Relaxed structures from a DFT study of Y on Ir's site at the 1/2⟨110⟩ 60° dislocation in Ir (Fm-3m)

They can include metastable forms and reference structures, such as a clean host or a free molecule. Learned potentials proposed many of the starting structures, and made any amorphous part.

The defect in the dipole's cell (Ir629Y), relaxed in PBEsol with the first 426 atoms held:
630
Lattice="41.2196 0 -0.6772 1.2199 26.5685 0.7014 0 0 8.1259" pbc="T T T"
Ir 24.336 1.26 -0.314
Ir 26.027 3.374 -0.24
Ir 32.51 5.323 -0.163
Ir 27.737 5.492 -0.171
Ir 22.82 5.698 -0.175
Ir 40.429 3.069 -0.131
Ir 37.247 5.254 -0.142
Ir 34.148 7.5 -0.118
Ir 38.822 7.468 -0.115
Ir 29.502 7.641 -0.119
Ir 24.94 7.872 -0.109
Ir 20.484 8.04 -0.073
Ir 35.735 9.694 -0.085
Ir 40.367 9.702 -0.11
Ir 31.114 9.81 -0.072
Ir 26.536 10.019 -0.053
Ir 16.011 7.983 0.024
Ir 21.998 10.23 -0.01
Ir 28.119 12.183 -0.007
Ir 23.564 12.403 0.025
Ir 17.475 10.246 0.074
Ir 19.005 12.484 0.07
Ir 25.146 14.57 0.064
Ir 15.953 14.682 0.139
Ir 20.551 14.695 0.09
Ir 22.118 16.889 0.12
Ir 12.946 10.178 0.213
Ir 14.444 12.432 0.158
Ir 11.351 14.57 0.23
Ir 23.715 19.074 0.159
Ir 11.497 7.925 0.259
Ir 9.859 12.287 0.304
Ir 23.893 25.694 0.313
Ir 8.376 9.992 0.387
Ir 5.27 12.09 0.448
Ir 6.76 14.384 0.36
Ir 2.274 7.549 0.544
Ir 6.922 7.704 0.468
Ir 3.773 9.811 0.503
Ir 2.463 0.949 0.604
Ir 3.997 3.19 0.607
Ir 0.762 5.301 0.563
Ir 5.506 5.436 0.586
Ir 0.671 11.952 0.553
Ir 7.292 1.122 0.678
Ir 8.803 3.365 0.669
Ir 10.305 5.602 0.677
Ir 12.145 1.304 0.775
Ir 17.028 1.386 0.948
Ir 13.699 3.519 0.879
Ir 21.9 1.357 1.022
Ir 18.641 3.585 1.041
Ir 23.597 3.489 1.104
Ir 15.245 5.711 1.092
Ir 34.88 5.274 1.2
Ir 39.614 5.263 1.228
Ir 30.131 5.398 1.186
Ir 25.317 5.599 1.183
Ir 20.22 5.746 1.175
Ir 36.484 7.469 1.239
Ir 41.159 7.496 1.235
Ir 31.819 7.558 1.235
Ir 27.206 7.746 1.238
Ir 18.258 8.008 1.315
Ir 22.705 7.995 1.259
Ir 33.421 9.737 1.276
Ir 38.051 9.682 1.26
Ir 28.818 9.905 1.289
Ir 24.265 10.141 1.319
Ir 19.733 10.259 1.379
Ir 25.842 12.299 1.363
Ir 21.284 12.469 1.398
Ir 22.851 14.649 1.43
Ir 5.482 23.209 1.39
Ir 6.988 25.452 1.382
Ir 13.752 7.978 1.495
Ir 15.216 10.219 1.49
Ir 16.726 12.467 1.462
Ir 13.652 14.636 1.533
Ir 18.251 14.704 1.465
Ir 24.428 16.827 1.468
Ir 15.171 16.891 1.512
Ir 19.802 16.921 1.481
Ir 12.038 19.034 1.535
Ir 16.707 19.131 1.51
Ir 21.382 19.122 1.511
Ir 8.789 21.141 1.481
Ir 13.537 21.285 1.504
Ir 18.272 21.353 1.531
Ir 10.291 23.387 1.456
Ir 15.081 23.522 1.514
Ir 11.82 25.629 1.454
Ir 12.154 12.372 1.579
Ir 9.054 14.484 1.645
Ir 10.546 16.768 1.584
Ir 7.398 18.868 1.626
Ir 23.007 21.306 1.554
Ir 24.653 23.467 1.613
Ir 19.867 23.557 1.579
Ir 16.652 25.742 1.564
Ir 21.483 25.749 1.647
Ir 9.222 7.81 1.74
Ir 10.664 10.097 1.656
Ir 7.565 12.187 1.735
Ir 5.95 16.577 1.71
Ir 6.079 9.893 1.807
Ir 4.466 14.286 1.794
Ir 1.602 3.119 1.934
Ir 3.131 5.362 1.928
Ir 4.603 7.618 1.871
Ir 1.461 9.747 1.895
Ir 2.972 12.011 1.86
Ir 4.875 1.031 1.997
Ir 6.399 3.274 1.99
Ir 7.892 5.521 1.958
Ir 9.719 1.218 2.072
Ir 11.224 3.461 2.081
Ir 14.583 1.353 2.225
Ir 19.468 1.397 2.347
Ir 16.165 3.555 2.34
Ir 12.782 5.647 2.277
Ir 24.336 1.26 2.395
Ir 21.138 3.581 2.435
Ir 26.027 3.374 2.469
Ir 32.51 5.323 2.546
Ir 27.737 5.492 2.538
Ir 17.706 5.741 2.507
Ir 22.82 5.698 2.534
Ir 40.429 3.069 2.577
Ir 37.247 5.254 2.567
Ir 34.148 7.5 2.59
Ir 38.822 7.468 2.594
Ir 29.502 7.641 2.589
Ir 24.94 7.872 2.6
Ir 20.484 8.04 2.636
Ir 35.735 9.694 2.624
Ir 40.367 9.702 2.598
Ir 31.114 9.81 2.636
Ir 16.011 7.983 2.732
Ir 26.536 10.019 2.656
Ir 21.998 10.23 2.698
Ir 28.119 12.183 2.702
Ir 23.564 12.403 2.733
Ir 4.559 25.355 2.693
Ir 17.475 10.246 2.783
Ir 19.005 12.484 2.778
Ir 25.146 14.57 2.772
Ir 15.953 14.682 2.848
Ir 20.551 14.695 2.799
Ir 17.486 16.921 2.847
Ir 22.118 16.889 2.828
Ir 6.395 21.055 2.807
Ir 11.166 21.22 2.848
Ir 7.888 23.301 2.78
Ir 12.688 23.464 2.837
Ir 9.407 25.544 2.772
Ir 12.946 10.178 2.922
Ir 14.444 12.432 2.867
Ir 11.351 14.57 2.938
Ir 12.857 16.839 2.896
Ir 9.711 18.96 2.923
Ir 14.371 19.093 2.871
Ir 19.045 19.142 2.863
Ir 23.715 19.074 2.867
Ir 15.905 21.333 2.87
Ir 20.639 21.343 2.898
Ir 17.475 23.554 2.904
Ir 14.233 25.7 2.857
Ir 11.497 7.925 2.968
Ir 9.859 12.287 3.013
Ir 8.244 16.68 2.993
Ir 22.258 23.529 2.953
Ir 23.893 25.694 3.022
Ir 19.07 25.762 2.969
Ir 8.376 9.992 3.096
Ir 6.76 14.384 3.069
Ir 5.106 18.754 3.079
Ir 6.922 7.704 3.177
Ir 3.773 9.811 3.212
Ir 5.27 12.09 3.156
Ir 2.463 0.949 3.312
Ir 3.997 3.19 3.316
Ir 0.762 5.301 3.272
Ir 5.506 5.436 3.295
Ir 2.274 7.549 3.253
Ir 0.671 11.952 3.262
Ir 7.292 1.122 3.386
Ir 8.803 3.365 3.377
Ir 10.305 5.602 3.386
Ir 12.145 1.304 3.484
Ir 13.699 3.519 3.587
Ir 17.028 1.386 3.657
Ir 21.9 1.357 3.731
Ir 18.641 3.585 3.749
Ir 23.597 3.489 3.813
Ir 15.245 5.711 3.801
Ir 34.88 5.274 3.908
Ir 39.614 5.263 3.937
Ir 30.131 5.398 3.894
Ir 25.317 5.599 3.892
Ir 20.22 5.746 3.883
Ir 36.484 7.469 3.947
Ir 41.159 7.496 3.944
Ir 31.819 7.558 3.943
Ir 27.206 7.746 3.947
Ir 18.258 8.008 4.023
Ir 22.705 7.995 3.968
Ir 33.421 9.737 3.985
Ir 38.051 9.682 3.968
Ir 28.818 9.905 3.998
Ir 24.265 10.141 4.028
Ir 19.733 10.259 4.088
Ir 25.842 12.299 4.071
Ir 21.284 12.469 4.106
Ir 22.851 14.649 4.139
Ir 5.482 23.209 4.098
Ir 6.988 25.452 4.091
Ir 13.752 7.978 4.203
Ir 15.216 10.219 4.199
Ir 16.726 12.467 4.17
Ir 13.652 14.636 4.241
Ir 18.251 14.704 4.174
Ir 24.428 16.827 4.177
Ir 15.171 16.891 4.221
Ir 19.802 16.921 4.19
Ir 12.038 19.034 4.244
Ir 16.707 19.132 4.218
Ir 21.382 19.122 4.219
Ir 8.789 21.141 4.19
Ir 13.537 21.285 4.213
Ir 18.272 21.353 4.239
Ir 10.291 23.387 4.164
Ir 15.081 23.522 4.222
Ir 11.82 25.629 4.163
Ir 12.154 12.372 4.288
Ir 10.546 16.768 4.292
Ir 7.398 18.868 4.335
Ir 23.007 21.306 4.263
Ir 24.653 23.467 4.322
Ir 19.867 23.557 4.287
Ir 16.652 25.742 4.273
Ir 9.222 7.81 4.449
Ir 10.664 10.097 4.365
Ir 7.565 12.187 4.444
Ir 9.054 14.484 4.353
Ir 5.95 16.577 4.419
Ir 21.483 25.749 4.355
Ir 6.079 9.893 4.516
Ir 4.466 14.286 4.503
Ir 1.602 3.119 4.642
Ir 3.131 5.362 4.637
Ir 4.603 7.618 4.579
Ir 1.461 9.747 4.604
Ir 2.972 12.011 4.569
Ir 4.875 1.031 4.705
Ir 6.399 3.274 4.699
Ir 7.892 5.521 4.667
Ir 9.719 1.218 4.78
Ir 11.224 3.461 4.79
Ir 14.583 1.353 4.933
Ir 16.165 3.555 5.048
Ir 12.782 5.647 4.985
Ir 24.336 1.26 5.103
Ir 19.468 1.397 5.056
Ir 21.138 3.581 5.144
Ir 26.027 3.374 5.178
Ir 27.737 5.492 5.246
Ir 17.706 5.741 5.216
Ir 22.82 5.698 5.243
Ir 40.429 3.069 5.286
Ir 32.51 5.323 5.254
Ir 37.247 5.254 5.275
Ir 34.148 7.5 5.299
Ir 38.822 7.468 5.302
Ir 29.502 7.641 5.298
Ir 24.94 7.872 5.308
Ir 20.484 8.04 5.344
Ir 35.735 9.694 5.333
Ir 40.367 9.702 5.307
Ir 31.114 9.81 5.345
Ir 16.011 7.983 5.441
Ir 26.536 10.019 5.365
Ir 21.998 10.23 5.407
Ir 28.119 12.183 5.411
Ir 23.564 12.403 5.442
Ir 4.559 25.355 5.402
Ir 17.475 10.246 5.492
Ir 19.005 12.484 5.487
Ir 25.146 14.57 5.481
Ir 20.551 14.695 5.508
Ir 22.118 16.889 5.537
Ir 6.395 21.055 5.516
Ir 7.888 23.301 5.489
Ir 12.688 23.464 5.546
Ir 9.407 25.544 5.481
Ir 12.946 10.178 5.63
Ir 14.444 12.432 5.576
Ir 11.351 14.57 5.647
Ir 15.953 14.682 5.556
Ir 12.857 16.839 5.605
Ir 17.486 16.921 5.556
Ir 9.711 18.96 5.631
Ir 14.371 19.093 5.58
Ir 19.045 19.142 5.572
Ir 23.715 19.074 5.576
Ir 11.166 21.22 5.557
Ir 15.905 21.333 5.579
Ir 20.639 21.343 5.607
Ir 17.475 23.554 5.613
Ir 14.233 25.7 5.565
Ir 11.497 7.925 5.676
Ir 9.859 12.287 5.722
Ir 8.244 16.68 5.702
Ir 22.258 23.529 5.662
Ir 23.893 25.694 5.73
Ir 19.07 25.762 5.678
Ir 8.376 9.992 5.804
Ir 6.76 14.384 5.778
Ir 5.106 18.754 5.788
Ir 6.922 7.704 5.885
Ir 3.773 9.811 5.921
Ir 5.27 12.09 5.865
Ir 2.463 0.949 6.021
Ir 3.997 3.19 6.024
Ir 0.762 5.301 5.981
Ir 5.506 5.436 6.003
Ir 2.274 7.549 5.961
Ir 0.671 11.952 5.971
Ir 7.292 1.122 6.095
Ir 8.803 3.365 6.086
Ir 10.305 5.602 6.094
Ir 12.145 1.304 6.192
Ir 13.699 3.519 6.296
Ir 17.028 1.386 6.366
Ir 21.9 1.357 6.439
Ir 23.597 3.489 6.521
Ir 18.641 3.585 6.458
Ir 15.245 5.711 6.509
Ir 34.88 5.274 6.617
Ir 39.614 5.263 6.645
Ir 30.131 5.398 6.603
Ir 25.317 5.599 6.6
Ir 20.22 5.746 6.592
Ir 36.484 7.469 6.656
Ir 41.159 7.496 6.652
Ir 31.819 7.558 6.652
Ir 27.206 7.746 6.655
Ir 18.258 8.008 6.732
Ir 22.705 7.995 6.677
Ir 33.421 9.737 6.694
Ir 38.051 9.682 6.677
Ir 28.818 9.905 6.707
Ir 24.265 10.141 6.737
Ir 19.733 10.259 6.796
Ir 25.842 12.299 6.78
Ir 21.284 12.469 6.815
Ir 22.851 14.649 6.848
Ir 5.482 23.209 6.807
Ir 6.988 25.452 6.799
Ir 13.752 7.978 6.912
Ir 15.216 10.219 6.908
Ir 16.726 12.467 6.879
Ir 18.251 14.704 6.882
Ir 24.428 16.827 6.886
Ir 15.171 16.891 6.929
Ir 19.802 16.921 6.899
Ir 16.707 19.132 6.927
Ir 21.382 19.122 6.928
Ir 8.789 21.141 6.899
Ir 13.537 21.285 6.922
Ir 18.272 21.353 6.948
Ir 10.291 23.387 6.873
Ir 15.081 23.522 6.931
Ir 11.82 25.629 6.871
Ir 12.154 12.372 6.997
Ir 13.652 14.636 6.95
Ir 10.546 16.768 7.001
Ir 7.398 18.868 7.043
Ir 12.038 19.034 6.952
Ir 23.007 21.306 6.971
Ir 24.653 23.467 7.03
Ir 19.867 23.557 6.996
Ir 16.652 25.742 6.982
Ir 10.664 10.097 7.074
Ir 9.054 14.484 7.062
Ir 5.95 16.577 7.128
Ir 21.483 25.749 7.064
Ir 9.222 7.81 7.158
Ir 6.079 9.893 7.224
Ir 7.565 12.187 7.153
Ir 4.466 14.286 7.211
Ir 3.131 5.362 7.346
Ir 4.603 7.618 7.288
Ir 1.461 9.747 7.313
Ir 2.972 12.011 7.277
Ir 4.875 1.031 7.414
Ir 1.602 3.119 7.351
Ir 6.399 3.274 7.407
Ir 7.892 5.521 7.376
Ir 9.719 1.218 7.489
Ir 11.224 3.461 7.498
Ir 14.583 1.353 7.642
Ir 12.782 5.647 7.694
Ir 19.468 1.397 7.765
Ir 16.165 3.555 7.757
Ir 21.138 3.581 7.852
Ir 17.706 5.741 7.925
Ir 4.559 25.355 8.11
Ir 6.395 21.055 8.225
Ir 7.888 23.301 8.198
Ir 9.407 25.544 8.19
Ir 12.857 16.839 8.313
Ir 17.486 16.921 8.265
Ir 9.711 18.96 8.34
Ir 14.371 19.093 8.289
Ir 19.045 19.142 8.28
Ir 11.166 21.22 8.266
Ir 15.905 21.333 8.287
Ir 20.639 21.343 8.316
Ir 12.688 23.464 8.254
Ir 17.475 23.554 8.321
Ir 14.233 25.7 8.274
Ir 8.244 16.68 8.411
Ir 22.258 23.529 8.371
Ir 19.07 25.762 8.387
Ir 5.106 18.754 8.497
Ir 29.184 1.05 -0.291
Ir 34.02 0.857 -0.249
Ir 38.855 0.859 -0.175
Ir 35.644 3.052 -0.185
Ir 30.857 3.171 -0.221
Ir 37.294 11.892 -0.066
Ir 38.826 14.127 -0.058
Ir 40.338 16.37 -0.081
Ir 41.81 18.611 -0.074
Ir 32.69 11.982 -0.033
Ir 34.264 14.151 0
Ir 29.707 14.353 0.034
Ir 35.828 16.328 0.03
Ir 31.284 16.506 0.078
Ir 26.729 16.741 0.107
Ir 37.307 18.621 0.08
Ir 32.906 18.675 0.143
Y 35.256 20.839 0.144
Ir 28.347 18.906 0.155
Ir 30.112 21.058 0.217
Ir 25.359 21.239 0.204
Ir 40.319 20.885 0.319
Ir 31.887 23.168 0.288
Ir 27.044 23.385 0.269
Ir 28.722 25.507 0.339
Ir 3.665 16.476 0.441
Ir 36.988 23.062 0.391
Ir 33.587 25.276 0.385
Ir 2.174 14.207 0.512
Ir 41.821 23.085 0.51
Ir 38.54 25.246 0.459
Ir 36.432 0.837 1.138
Ir 31.604 0.948 1.077
Ir 26.762 1.156 1.053
Ir 28.447 3.27 1.123
Ir 38.035 3.048 1.195
Ir 33.257 3.089 1.15
Ir 34.989 11.919 1.307
Ir 39.591 11.911 1.263
Ir 30.398 12.069 1.334
Ir 36.552 14.095 1.324
Ir 41.106 14.156 1.25
Ir 38.08 16.35 1.335
Ir 3.977 20.986 1.347
Ir 2.144 25.289 1.282
Ir 31.98 14.231 1.373
Ir 27.43 14.466 1.406
Ir 33.548 16.382 1.406
Ir 29.015 16.635 1.449
Ir 39.551 18.606 1.389
Ir 35.095 18.47 1.511
Ir 30.635 18.798 1.5
Ir 26.037 18.998 1.513
Ir 32.483 20.935 1.581
Ir 37.893 20.866 1.625
Ir 27.712 21.153 1.562
Ir 29.438 23.283 1.63
Ir 34.305 23.047 1.69
Ir 31.142 25.398 1.706
Ir 26.302 25.609 1.682
Ir 2.84 18.652 1.844
Ir 39.371 23.051 1.79
Ir 36.035 25.195 1.765
Ir 0.057 0.897 1.914
Ir 1.388 16.403 1.877
Ir 40.937 25.253 1.879
Ir 29.181 1.052 2.418
Ir 34.028 0.859 2.461
Ir 38.855 0.859 2.538
Ir 35.644 3.053 2.525
Ir 30.856 3.171 2.489
Ir 1.512 20.935 2.478
Ir 37.294 11.89 2.643
Ir 40.34 16.37 2.627
Ir 41.812 18.602 2.629
Ir 32.689 11.979 2.676
Ir 34.262 14.142 2.708
Ir 38.825 14.127 2.651
Ir 29.709 14.356 2.745
Ir 35.835 16.283 2.737
Ir 3.053 23.123 2.675
Ir 31.289 16.516 2.787
Ir 26.728 16.739 2.815
Ir 37.305 18.606 2.797
Ir 32.879 18.663 2.832
Ir 28.345 18.905 2.861
Ir 30.077 21.055 2.923
Ir 25.362 21.239 2.918
Ir 35.442 20.83 2.975
Ir 40.337 20.883 3.036
Ir 31.872 23.169 2.988
Ir 27.035 23.386 2.977
Ir 28.719 25.507 3.047
Ir 3.665 16.476 3.149
Ir 36.898 23.006 3.088
Ir 33.565 25.302 3.087
Ir 2.174 14.207 3.22
Ir 41.821 23.089 3.221
Ir 38.491 25.216 3.175
Ir 36.428 0.832 3.847
Ir 31.609 0.94 3.786
Ir 26.761 1.157 3.762
Ir 28.446 3.269 3.832
Ir 38.034 3.048 3.904
Ir 33.253 3.096 3.858
Ir 34.991 11.916 4.016
Ir 39.592 11.912 3.972
Ir 30.399 12.072 4.041
Ir 36.551 14.105 4.038
Ir 41.107 14.154 3.957
Ir 38.088 16.353 4.039
Ir 2.144 25.289 3.992
Ir 31.982 14.24 4.083
Ir 27.429 14.466 4.113
Ir 33.553 16.394 4.118
Ir 39.56 18.605 4.091
Ir 3.986 20.984 4.057
Ir 29.016 16.637 4.159
Ir 35.107 18.527 4.168
Ir 30.629 18.795 4.213
Ir 26.037 18.998 4.221
Ir 32.418 20.936 4.255
Ir 37.875 20.852 4.317
Ir 27.734 21.156 4.271
Ir 29.446 23.291 4.337
Ir 34.36 23.044 4.352
Ir 31.139 25.401 4.412
Ir 26.303 25.609 4.392
Ir 2.841 18.652 4.55
Ir 39.36 23.04 4.505
Ir 36.034 25.185 4.479
Ir 0.054 0.894 4.622
Ir 1.388 16.402 4.587
Ir 40.928 25.246 4.587
Ir 29.182 1.05 5.13
Ir 38.836 0.843 5.241
Ir 34.027 0.863 5.17
Ir 35.645 3.052 5.233
Ir 30.856 3.17 5.194
Ir 1.528 20.941 5.186
Ir 40.34 16.368 5.336
Ir 41.814 18.604 5.34
Ir 37.294 11.891 5.35
Ir 32.69 11.981 5.384
Ir 34.263 14.144 5.417
Ir 38.826 14.126 5.36
Ir 35.836 16.301 5.421
Ir 3.071 23.126 5.382
Ir 29.706 14.349 5.453
Ir 31.289 16.518 5.496
Ir 26.728 16.74 5.524
Ir 37.315 18.615 5.524
Ir 34.725 20.744 5.53
Ir 32.895 18.706 5.565
Ir 28.34 18.902 5.575
Ir 30.073 21.054 5.621
Ir 25.368 21.239 5.624
Ir 40.35 20.879 5.722
Ir 31.867 23.179 5.692
Ir 27.04 23.385 5.686
Ir 36.722 22.876 5.811
Ir 33.571 25.309 5.768
Ir 28.722 25.507 5.757
Ir 2.173 14.208 5.93
Ir 3.665 16.475 5.858
Ir 41.831 23.086 5.928
Ir 38.45 25.182 5.875
Ir 31.608 0.944 6.5
Ir 26.761 1.157 6.471
Ir 28.447 3.269 6.541
Ir 36.423 0.833 6.555
Ir 38.033 3.046 6.611
Ir 33.255 3.093 6.567
Ir 34.99 11.918 6.725
Ir 39.591 11.91 6.681
Ir 36.549 14.104 6.747
Ir 41.105 14.156 6.668
Ir 38.081 16.348 6.748
Ir 2.147 25.291 6.698
Ir 30.398 12.067 6.75
Ir 31.98 14.235 6.789
Ir 27.429 14.467 6.823
Ir 33.547 16.378 6.827
Ir 35.105 18.451 6.82
Ir 39.559 18.603 6.797
Ir 3.98 20.986 6.762
Ir 29.015 16.636 6.867
Ir 30.635 18.796 6.922
Ir 26.037 18.999 6.93
Ir 37.995 20.843 7.021
Ir 32.467 20.952 6.992
Ir 27.741 21.156 6.987
Ir 29.45 23.286 7.048
Ir 34.232 23.093 7.055
Ir 31.144 25.4 7.125
Ir 26.302 25.609 7.1
Ir 39.397 23.061 7.207
Ir 36.011 25.178 7.184
Ir 0.061 0.899 7.33
Ir 1.387 16.403 7.297
Ir 2.84 18.652 7.26
Ir 40.952 25.258 7.291
Ir 1.537 20.939 7.9
Ir 3.061 23.127 8.091
